Simulation summary

formula; space group; functional; result
312 MAX phase Hf3SnC2; -; r2SCAN; D(EF) 0.26 per eV per atom
Ba2RhZn4; I4/mmm; r2SCAN; formation enthalpy -0.25 eV per atom
GdCu2Zn3; P6/mmm, no. 191; r2SCAN; volume per atom 15.8 Å³ per atom
Sc3NiRu2Ga3; P-62m; r2SCAN; "Ni–Ga nearest-neighbor distance 2.49 Å; Ru–Ga nearest-neighbor distance 2.65 Å; Sc–Ru nearest-neighbor distance 2.74 Å"
AgZn3Al2; Pmc21; r2SCAN; "Re(ε) at 633 nm -38; imaginary part of the dielectric function at 633 nm 38"
CeRhAl; Pnma; r2SCAN; "C44 30.9 GPa; C55 31.3 GPa; C66 46.4 GPa"
TaCoIrPt; Pmmm; r2SCAN; magnetic moment 0.00 μ_B/atom
Y6BiSe5; C2/m; r2SCAN+rVV10; "perceptual lightness L* 53; a* value 23; CIE 1976 b* coordinate -1; CIE 1976 a,b chroma 23"
NbCo4Ga3; R-3m, no. 166; r2SCAN; average interband ε₂ between 800 and 2500 nm 23
RbK2LiH4; Cmcm, no. 63; r2SCAN + SOC; "energy separation of the spin-split valence bands 0.00 meV; α (VB spin splitting) 0.00 eV Å; energy separation of the spin-split conduction bands 0.00 meV; conduction band spin splitting parameter αc 0.00 eV Å"
Ca3Pd7Au2; R-3m, no. 166; r2SCAN; "nearest-neighbour spacing d(Pd–Pd) 2.68 Å; Pd–Au nearest-neighbor distance 2.76 Å; Ca–Pd nearest-neighbor distance 3.08 Å; Ca–Au nearest-neighbor distance 3.12 Å"
La3Sb2S; P-3m1, no. 164; r2SCAN+rVV10; volume per atom 31.4 Å³ per atom